An Al vacancy defect (v_Al) in trigonal Cu₂Al₃ in P3̄m1 was studied in RPBE (remark: not checked against measurements; its lowest form is Cu vacancy plus Cu on Al's site), where its binding energy (positive if they attract) (Cu vacancy and Cu on Al's site) equals 0.14 eV.

Tetrakis(tert-butoxo)hafnium adsorbed on a full inhibitor layer of butanethiol (bound by BuSH → C4H9S* + ½ H2; 5.7 per nm²), less one molecule per cell, on Ru (0001), bare (in-plane cell area 1.57 nm²) was studied in transition-state theory on optB88-vdW//r2SCAN+rVV10 (remark: not checked against measurements; with estimated vibrations), where its log10 of the rate constant of molecular desorption in s⁻¹ (150 °C) equals 8.6, its log10 of the rate constant of molecular desorption in s⁻¹ (250 °C) equals 10.9 and its log10 of the rate constant of molecular desorption in s⁻¹ (350 °C) equals 12.5.

Mn on Ni's site in MnP-type NiSi in Pnma was studied in DFT-PBEsol (remark: not checked against measurements), where its change in formation energy at a hydrostatic volume change of -1.5% equals 21 meV, its change in formation energy at a hydrostatic volume change of +1.5% equals -21 meV, its change in formation energy at +2% biaxial strain in the (001) plane equals 59 meV, its change in formation energy at -1% strain under uniaxial stress along [100] equals 18 meV and its change in formation energy at +1% strain under uniaxial stress along [100] equals -19 meV.

B on Ge's site at the extrinsic stacking fault on (111) in Ge in Fd-3m (charge -1, relative to its site in the bulk) was studied in r2SCAN (VASP) (remark: not checked against measurements), where its site energy (1.2 Å from the fault's middle, in cubic stacking) equals 0.024 eV, its site energy (2.0 Å from the fault's middle, in hexagonal stacking) equals 0.071 eV, its site energy (4.5 Å from the fault's middle, in hexagonal stacking) equals 0.072 eV, its site energy (5.3 Å from the fault's middle, in cubic stacking) equals 0.020 eV and its site energy (8.6 Å from the fault's middle, in cubic stacking) equals -0.004 eV.

Within transition-state theory on HSE06//r2SCAN+rVV10 with r2SCAN+rVV10's prefactor, a single copper adatom on a bare GaN(101̄0) surface (remark: the same calculation in r2SCAN+rVV10 missed its lab check on barriers) is found to have a rate per path of hopping in the easiest direction (25 °C) of 1.1 s⁻¹, a rate per path of hopping in the easiest direction (100 °C) of 400 s⁻¹, a rate per path of hopping in the easiest direction (250 °C) of 330000 s⁻¹ and a rate per path of hopping in the easiest direction (400 °C) of 1.4e+07 s⁻¹.

the gas-phase reaction HfCp(OEt)3 → HfCp(OEt)2 + OEt was studied in a collision-limit estimate on PBE0-D3(BJ) (remark: not checked against measurements), where its log10 of an upper bound on the high-pressure rate constant in s⁻¹ (200 °C) equals -28.9, its log10 of an upper bound on the high-pressure rate constant in s⁻¹ (300 °C) equals -20.3 and its log10 of an upper bound on the high-pressure rate constant in s⁻¹ (400 °C) equals -14.2.

A surface O atom (bonded to Si, and to Hf of the adsorbate; 0.2 Å below the adsorbate-free surface's top heavy atom) beside the adsorbed product of the step O-Hf(C5H5)(NMe2)2* + H → O-Hf(C5H5)(NMe2)(NMeCH2)* + H2 (earlier: HfCp(NMe2)3 binds at O-H and loses NMe2 as HNMe2) on silanol-terminated SiO₂ (α-cristobalite, (101) face) with 4.9 single ≡Si–OH sites per nm² (adsorption density 0.61 nm⁻²) was studied in PBEsol ΔSCF on r2SCAN+rVV10 geometries (remark: its lab check passed, but had no case like this; the product may have lower forms), where its core-level O 1s binding energy (from the vacuum level of the adsorbate-free surface, calibrated to one measured line) equals 536.58 eV and its core-level O 1s binding-energy shift (relative to the substrate's own line) equals -1.37 eV.

The band of the Si-P stretch of PH2 bonded to Si (mixed with the motion of the slab's own bonds; one mode per cell) at the reacting site after the step PH3(g) → PH2* + H* (at the two atoms of one dimer (bare Si and bare Si)) on clean Si(001)-(2×1) surface (2.4 nm² per periodic cell) was studied in DFT-PBEsol (remark: not checked against measurements; the product may have lower forms; rough, from few k-points), where its infrared intensity (per cell, summed over both in-plane directions) equals 11 km/mol.

When GaAs (F-43m) at ambient pressure is measured, a = 5.64 Å (298 K). Within DFT (r2SCAN), cubic GaAs (gallium arsenide) in F4̄3m (with an isotropic external pressure maintained at 8 GPa) is found to have a lattice constant a of 5.502 Å.

The reaction [C2H5O]* + Mo(CO)6 → [C2H5O]Mo(CO)5* + CO at a full inhibitor layer of ethanol (bound by EtOH → C2H5O* + ½ H2; 5.9 per nm²), less one molecule per cell, on Mo (110), bare (in-plane cell area 1.54 nm²) was studied in r2SCAN+rVV10 (remark: not checked against measurements; a structure isn't fully relaxed; from a constrained structure, not a true saddle; other bonds change too; the reference layer relaxed to a lower form; the true top may be higher), where its transition-state energy (relative to the separated reactants) equals 0.64 eV and its activation barrier (from the adsorbed state) equals 4.33 eV.

the fcc rhodium (111) junction containing 7.1 silicon atoms per square nanometre at the interface (aligned leads with parallel close-packed rows, layers given bottom to top) was studied in DFT-PBEsol (remark: the same calculation in r2SCAN missed its lab check; an idealized interface; the parted faces rebuild), where its work of separation (at the weakest cut) equals 4.34 J/m².

Within ωB97X-D3(BJ), gaseous Ru(CO)(N2) (name: carbonyl(dinitrogen)ruthenium) is found to have a Ru-C distance of 1.879 Å, a Ru-N distance (center to ligand) of 2.048 Å and a C-Ru-N angle of 180 degrees.

Within ωB97X-D3(BJ), the transition state of the gas-phase oxidative addition Ru(tmm)(CO)2 + N2H4 → Ru(NH2)2(tmm)(CO)2 (singlet path; tmm: trimethylenemethane) (remark: spin-contaminated) is found to have a N-N distance (breaking bond) of 2.07 Å, a N-N Mayer bond order (breaking bond) of 0.55, a Ru-N distance (shorter forming bond) of 2.23 Å, a Ru-N Mayer bond order (shorter forming bond) of 0.45, a Ru-N distance (longer forming bond) of 2.45 Å and a Ru-N Mayer bond order (longer forming bond) of 0.40.

F_O in amorphous In-Zn oxide (In:Zn = 5:1) (Fermi level at Ec, μ referenced to ½E[F₂] and ½E[O₂]) was studied in DD-PBE0 (remark: a learned potential made the glass; not checked against measurements; some sites trap no further electrons), where its standard deviation over sites of the formation energy (charge +1) equals 0.23 eV.

the second transition state in the aqueous oxidation of the In-As bond of In(OH)2(H2O)-AsH2 (a cluster model of InAs) by H2O2 (3 further explicit waters, etchant at 1 mol/L, multistep oxidation; at this point: 2 H transfers) was studied in B3LYP-D4/C-PCM, where its In-As distance (bond to the leaving group) equals 2.668 Å and its magnitude of the imaginary frequency equals 697 cm-1.

Within r2SCAN+rVV10 on r2SCAN geometries, an interstitial Sc solute atom in hydrogenated amorphous silicon carbonitride SiCN:H (39% H) (Fermi level in the centre of the gap) (remark: not checked against measurements; the glass is a bond-switching model) is found to have a most stable charge state of 1 e.

Within B3LYP-D4/C-PCM with no outer waters, aqueous [Ga(C3H7NO2)(OH)(H2O)4]²⁺ (octahedral, singlet, ligand bound by 1 carboxyl O, protonated at amine N; ligand, in any protonation state: β-alaninate) is found to have a O-H bond length of the most positive H of 0.973 Å, a zero-point energy of 595.4 kJ/mol and a coordination number of Ga of 6.

Within r2SCAN+rVV10, a free-standing (010) film of 6 cation layers cut from non-polar orthorhombic (Pbcn) Hf0.5Zr0.5O2 (indexed on a 4.9 × 5.7 × 5.2 Å cell, Hf and Zr in alternate planes, with 2 H2O taken up on each face per 26 Å² cell) (remark: not checked against measurements) is found to have an energy of the crystal that it was cut from relative to the bulk monoclinic (P21/c) phase of 131.9 meV per cation.

the gas-phase dissociative electron attachment e⁻ + InMe(NH2)2 → InMe(NH2) + NH2⁻ was studied in r2SCAN-D4//ωB97X-D3(BJ) (remark: not checked against measurements), where its thermochemical threshold energy at 0 K equals 2.36 eV.

Within HSE06 (relaxed in HSE06), a substitutional fluorine impurity (F_O) in amorphous Ga₂O₃ (O site originally coordinated by three Ga at 1.82, 1.91 and 1.95 Å, Fermi level at the CBM, relative to ½F₂ and ½O₂) (remark: a learned potential made the glass; not checked against measurements; one site in one model; the ion has left its site, so it's more like an interstitial near a neutral vacancy) is found to have a formation energy (charge -1) of 0.54 eV.

gaseous InEt2Cl⁺ (doublet, cation of: chlorodiethylindium) was studied in ωB97X-D3(BJ), where its highest Hirshfeld spin population on one ethyl ligand equals 0.73 and its Hirshfeld spin population on the Cl atom equals 0.03.

Within LC-ωPBE-D3(BJ)/SMD//B3LYP-D4, Ti–O bond cleavage by F⁻ in the titanium silicate cluster model Ti(OH)₃-OSi(OH)₃ in aqueous solution (1 M etchant, 3 more waters treated explicitly, bond from the metal to the incoming group forms first) (remark: this method missed its lab check; includes the metal's uptake of water; the metal may hold too few waters; forms with a further bridge, which can be much lower, were left out) is found to have a Gibbs energy of the product complex relative to the separated reactants (25 °C) of 2.6 kJ/mol.

A Hf atom (in C6H18HfN3; bonded to 3 N, and to O of the surface) of the adsorbed product of the step O-H* + Hf(NMe2)4 → O-Hf(NMe2)3* + HNMe2 on β-Si₃N₄ (0001) facet functionalized with OH at 6.0/nm² and NH at 6.0/nm² (adsorption density 0.67 nm⁻²) was studied in PBEsol ΔSCF on r2SCAN+rVV10 geometries (remark: its lab check passed, but had no case like this; the surface is metastable, as it has a lower form; its calibration, in a metal, may not carry over; the product may have lower forms; less sure for a transition metal in a compound), where its core-level Hf 4f7/2 binding energy (from the vacuum level of the adsorbate-free surface, calibrated to one measured line) equals 20.50 eV.

Within r2SCAN+rVV10, tetragonal (P42/nmc) HfO₂:Mn with Mn at a cation-site fraction of 9.38% and compensating V_O at an O-site fraction of 4.69% (zero external stress, random alloy modelled by one Hf₂₉Mn₃O₆₁ SQS) (remark: not checked against measurements; the tetragonal cell is distorted, and is tetragonal only on average) is found to have a Hill bulk modulus of 220 GPa and a Hill shear modulus of 91 GPa.